trigonal UAgLiCl$_6$ (P$\bar{3}$1c) was studied in r²SCAN+U, where its effective density of states in the valence band at 300 K equals 4e+20 per cm³, its separation of the two highest valence bands in the VBM spin channel equals 0.00 eV and its absolute VBM↑–VBM↓ separation equals 0.50 eV. monoclinic FeMnLaSrO$_6$ (Cm) was studied in r²SCAN+U, where its effective density of states in the valence band at 300 K equals 5.5e+19 per cm³, its separation of the two highest valence bands in the VBM spin channel equals 0.00 eV and its absolute VBM↑–VBM↓ separation equals 0.44 eV. Gd4ReBr4 (P4/ncc) was studied in r²SCAN+rVV10, where its effective density of states in the valence band at 300 K equals 1.8e+20 per cm³, its separation of the two highest valence bands in the VBM spin channel equals 0.00 eV and its absolute VBM↑–VBM↓ separation equals 0.28 eV. C4H6EuN3O7 (P3221) was studied in r²SCAN+rVV10, where its effective density of states in the valence band at 300 K equals 6.3e+20 per cm³, its separation of the two highest valence bands in the VBM spin channel equals 0.06 eV and its absolute VBM↑–VBM↓ separation equals 0.04 eV. Within r²SCAN+rVV10, CuC6O4N8H4 (P-1) is found to have an effective density of states in the valence band at 300 K of 3.9e+20 per cm³ and a separation of the two highest valence bands in the VBM spin channel of 0.06 eV. Within r2SCAN meta-GGA, monoclinic CrNdOS$_2$ (C2/m) is found to have an effective density of states in the valence band at 300 K of 7.3e+18 per cm³, a separation of the two highest valence bands in the VBM spin channel of 0.67 eV and an absolute VBM↑–VBM↓ separation of 0.06 eV. trigonal IrTlNaF$_6$ (P$\bar{3}$1c) was studied in r2SCAN meta-GGA, where its effective density of states in the valence band at 300 K equals 1.5e+20 per cm³, its separation of the two highest valence bands in the VBM spin channel equals 0.02 eV and its absolute VBM↑–VBM↓ separation equals 0.25 eV. Within r2SCAN meta-GGA, cubic SnHfEuRaO$_6$ (F$\bar{4}$3m) is found to have an effective density of states in the valence band at 300 K of 3.6e+21 per cm³ and a separation of the two highest valence bands in the VBM spin channel of 0.00 eV. tetragonal EuHAt (P4/nmm) was studied in r²SCAN+rVV10, where its effective density of states in the valence band at 300 K equals 3e+21 per cm³, its separation of the two highest valence bands in the VBM spin channel equals 0.00 eV and its absolute VBM↑–VBM↓ separation equals 2.04 eV. orthorhombic CaNi$_2$V$_2$O$_{18}$P$_4$ (Pmc2$_1$) was studied in r²SCAN+U, where its effective density of states in the valence band at 300 K equals 2.7e+20 per cm³, its separation of the two highest valence bands in the VBM spin channel equals 0.00 eV and its absolute VBM↑–VBM↓ separation equals 0.16 eV. Within r²SCAN+rVV10, triclinic C$_8$H$_{10}$MnN$_{12}$ (P$\bar{1}$) is found to have an effective density of states in the valence band at 300 K of 2.8e+20 per cm³, a separation of the two highest valence bands in the VBM spin channel of 0.14 eV and an absolute VBM↑–VBM↓ separation of 1.21 eV. Within r²SCAN+rVV10, rhombohedral PaCe$_3$Na$_3$S$_8$ (R$\bar{3}$m) is found to have an effective density of states in the valence band at 300 K of 5.2e+20 per cm³, a separation of the two highest valence bands in the VBM spin channel of 0.28 eV and an absolute VBM↑–VBM↓ separation of 2.36 eV. monoclinic CrCs$_3$O$_4$ (C2) was studied in r²SCAN+U, where its effective density of states in the valence band at 300 K equals 1.8e+20 per cm³, its separation of the two highest valence bands in the VBM spin channel equals 2.44 eV and its absolute VBM↑–VBM↓ separation equals 2.44 eV. Within r²SCAN+U, monoclinic CrZn$_2$SbO$_6$ (P2$_1$/m) is found to have an effective density of states in the valence band at 300 K of 1.6e+20 per cm³, a separation of the two highest valence bands in the VBM spin channel of 0.00 eV and an absolute VBM↑–VBM↓ separation of 0.93 eV. monoclinic C$_9$H$_8$ClCoN$_3$O$_3$ (Cc) was studied in r²SCAN+rVV10, where its effective density of states in the valence band at 300 K equals 1.8e+20 per cm³, its separation of the two highest valence bands in the VBM spin channel equals 0.00 eV and its absolute VBM↑–VBM↓ separation equals 0.45 eV. monoclinic C$_7$H$_{14}$CuN$_4$S$_2$ (P2$_1$) was studied in r²SCAN+rVV10, where its effective density of states in the valence band at 300 K equals 1.8e+20 per cm³, its separation of the two highest valence bands in the VBM spin channel equals 0.00 eV and its absolute VBM↑–VBM↓ separation equals 0.15 eV. LaU2O7 (P21/m) was studied in r²SCAN+U, where its effective density of states in the valence band at 300 K equals 1.1e+20 per cm³, its separation of the two highest valence bands in the VBM spin channel equals 0.03 eV and its absolute VBM↑–VBM↓ separation equals 1.30 eV. hexagonal PuKO$_2$ (P6$_3$/mmc) was studied in r2SCAN meta-GGA, where its effective density of states in the valence band at 300 K equals 5.5e+19 per cm³ and its separation of the two highest valence bands in the VBM spin channel equals 0.00 eV. triclinic LiMn$_2$P$_4$O$_{14}$ (P1) was studied in r²SCAN+U, where its effective density of states in the valence band at 300 K equals 1.6e+20 per cm³, its separation of the two highest valence bands in the VBM spin channel equals 0.60 eV and its absolute VBM↑–VBM↓ separation equals 0.79 eV. Within r²SCAN+rVV10, rhombohedral UHSeI (R3m) is found to have an effective density of states in the valence band at 300 K of 6.5e+20 per cm³, a separation of the two highest valence bands in the VBM spin channel of 0.00 eV and an absolute VBM↑–VBM↓ separation of 1.04 eV. monoclinic V$_2$In$_2$O$_7$ (Cm) was studied in r²SCAN+U, where its effective density of states in the valence band at 300 K equals 4.6e+19 per cm³, its separation of the two highest valence bands in the VBM spin channel equals 0.07 eV and its absolute VBM↑–VBM↓ separation equals 2.43 eV. trigonal PuKCsBr$_6$ (P$\bar{3}$1c) was studied in r²SCAN+rVV10, where its effective density of states in the valence band at 300 K equals 2.2e+20 per cm³, its separation of the two highest valence bands in the VBM spin channel equals 0.00 eV and its absolute VBM↑–VBM↓ separation equals 0.33 eV. Na3LaCe2S6 (C2/m) was studied in r²SCAN+rVV10, where its effective density of states in the valence band at 300 K equals 1.3e+21 per cm³, its separation of the two highest valence bands in the VBM spin channel equals 0.00 eV and its absolute VBM↑–VBM↓ separation equals 2.07 eV. Li2CrP2O7 (P21) was studied in r²SCAN+U, where its effective density of states in the valence band at 300 K equals 4.7e+20 per cm³, its separation of the two highest valence bands in the VBM spin channel equals 0.00 eV and its absolute VBM↑–VBM↓ separation equals 2.62 eV. ZnCrP2O7 (P-1) was studied in r²SCAN+U, where its effective density of states in the valence band at 300 K equals 1.1e+21 per cm³, its separation of the two highest valence bands in the VBM spin channel equals 0.00 eV and its absolute VBM↑–VBM↓ separation equals 2.34 eV. Within r²SCAN+rVV10, rhombohedral PaNd$_3$K$_3$S$_8$ (R$\bar{3}$m) is found to have an effective density of states in the valence band at 300 K of 6.4e+20 per cm³, a separation of the two highest valence bands in the VBM spin channel of 2.31 eV and an absolute VBM↑–VBM↓ separation of 2.32 eV. Li2UBr6 (C2/m) was studied in r²SCAN+U, where its effective density of states in the valence band at 300 K equals 2.9e+20 per cm³, its separation of the two highest valence bands in the VBM spin channel equals 0.03 eV and its absolute VBM↑–VBM↓ separation equals 0.54 eV. Within r²SCAN+rVV10, triclinic PuPbAg$_2$Br$_8$ (P$\bar{1}$) is found to have an effective density of states in the valence band at 300 K of 1.8e+20 per cm³, a separation of the two highest valence bands in the VBM spin channel of 0.17 eV and an absolute VBM↑–VBM↓ separation of 0.01 eV. Within r²SCAN+U, orthorhombic CrIn$_2$KF$_6$ (Pnnm) is found to have an effective density of states in the valence band at 300 K of 8.6e+19 per cm³, a separation of the two highest valence bands in the VBM spin channel of 0.00 eV and an absolute VBM↑–VBM↓ separation of 0.27 eV. Within r²SCAN+U, monoclinic V$_3$PbCs$_2$F$_{12}$ (C2/m) is found to have an effective density of states in the valence band at 300 K of 2.9e+20 per cm³ and a separation of the two highest valence bands in the VBM spin channel of 0.10 eV. cubic OsCs$_2$Br$_6$ (Fm$\bar{3}$m) was studied in r²SCAN+rVV10, where its effective density of states in the valence band at 300 K equals 6.3e+20 per cm³, its separation of the two highest valence bands in the VBM spin channel equals 1.03 eV and its absolute VBM↑–VBM↓ separation equals 0.43 eV. triclinic C$_{24}$H$_{32}$FeN$_2$O$_{10}$ (P$\bar{1}$) was studied in r²SCAN+rVV10, where its effective density of states in the valence band at 300 K equals 5.1e+20 per cm³, its separation of the two highest valence bands in the VBM spin channel equals 2.26 eV and its absolute VBM↑–VBM↓ separation equals 1.50 eV.